Computed values

* monoclinic Ag1 Rh2 Te4 in C2/m: r2SCAN+rVV10 bulk modulus B0 68 GPa
* hexagonal O1 Sb3 Zr5 in P63/mcm: r²SCAN bulk modulus B0 132 GPa
* triclinic O28 Pa3 Si3 Th1 V5 in P1: r²SCAN bulk modulus B0 78 GPa
* Sr2Y2Cu5Al in R3m: r²SCAN bulk modulus B0 43 GPa
* tetragonal Co1 Cr1 O4 Sc1 in P4122: r²SCAN bulk modulus B0 180 GPa
* orthorhombic Ac3 Ge1 Se2 in Immm: r²SCAN bulk modulus B0 60 GPa
* triclinic Gd1 In7 Se20 in P1: r2SCAN+rVV10 bulk modulus B0 17 GPa
* tetragonal Cu2 Ge1 Hf1 Si1 Zr1 in I4mm: r²SCAN bulk modulus B0 149 GPa
* monoclinic C5 Mo2 V4 in C2/m: r²SCAN bulk modulus B0 234 GPa
* trigonal Bi8 Ca1 K3 Ni6 Sc6 Se3 Y3 in P3m1: r2SCAN+rVV10 bulk modulus B0 50 GPa
* orthorhombic diarsenic pentoxide in P212121: r2SCAN+rVV10 bulk modulus B0 98 GPa [expt.: bulk modulus = 78.1 GPa]
* rhombohedral O26 Pb5 Ru8 in R-3m: r²SCAN bulk modulus B0 136 GPa